DFT results

| Formula | Space group | Method | Result | measured |
|---|---|---|---|---|
| Tl2CrBr4 | P4/mmm, No. 123 | r²SCAN+U+rVV10 | theoretical density 5.46 g cm⁻³; energy above the lowest-energy combination of other phases 44 meV per atom | - |
| FeTe | Cmme, No. 67 | r²SCAN+U+rVV10 | theoretical density 5.74 g cm⁻³ | FeTe (P4/nmm): density 6.8 g/cm³ |
| Ba3N2 | R-3m, No. 166 | rev-vdW-DF2 | theoretical density 5.09 g cm⁻³; D(EF) 0.588 per eV per atom | Ba3N2 (phase not stated): density 4.78 g/cm³ (298 K) |
| MnFeCoAs | F-43m, No. 216 | DFT-PBE | theoretical density 8.63 g cm⁻³; energy above the lowest-energy combination of other phases 105 meV per atom; E_coh per atom 4.28 eV per atom; D(EF) 0.45 per eV per atom | - |
| Rb2FeAuCl6 | I4/mmm, No. 139 | r²SCAN+rVV10 | theoretical density 4.09 g cm⁻³; energy above the lowest-energy combination of other phases 62 meV per atom; E_coh per atom 3.28 eV per atom | - |
| delta-TaN | Fm-3m, No. 225 | DFT-PBE | theoretical density 15.03 g cm⁻³; energy above the lowest-energy combination of other phases 336 meV per atom; E_coh per atom 7.54 eV per atom; D(EF) 0.38 per eV per atom | density 15.6 g/cm³ (δ, fcc); TaN (hexagonal, P-62m): cohesive energy 7.8 eV per atom (atomization enthalpy at 298 K, thermochemical cycle) |
| Na2Au3In | R-3m, No. 166 | DFT (r2SCAN) | theoretical density 9.82 g cm⁻³; energy above the lowest-energy combination of other phases 15 meV per atom; E_coh per atom 2.85 eV per atom; D(EF) 0.29 per eV per atom | - |
| HgO | C2/c | r²SCAN+D4 | theoretical density 10.67 g cm⁻³ | HgO (montroydite, orthorhombic, Pnma): density 11.14 g/cm³ |
| chalcopyrite LiInSe2 | I-42d, No. 122 | DFT (r2SCAN) | theoretical density 4.41 g cm⁻³; E_coh per atom 3.31 eV per atom | LiInSe2 (orthorhombic, Pna21): density 4.47 g/cm³ |
| NbCrAs | Pnma, No. 62 | DFT-PBE | theoretical density 8.11 g cm⁻³; energy above the lowest-energy combination of other phases 101 meV per atom; E_coh per atom 5.05 eV per atom; D(EF) 0.72 per eV per atom | - |
| Ag3V3O8 | P-3, No. 147 | DFT-PBE | theoretical density 5.21 g cm⁻³; energy above the lowest-energy combination of other phases 182 meV per atom; E_coh per atom 5.06 eV per atom; D(EF) 0.53 per eV per atom | - |
| LiNi5CoO8 | P-1, No. 2 | DFT (r2SCAN) | theoretical density 5.85 g cm⁻³; energy above the lowest-energy combination of other phases 59 meV per atom; E_coh per atom 4.74 eV per atom; D(EF) 0.18 per eV per atom | - |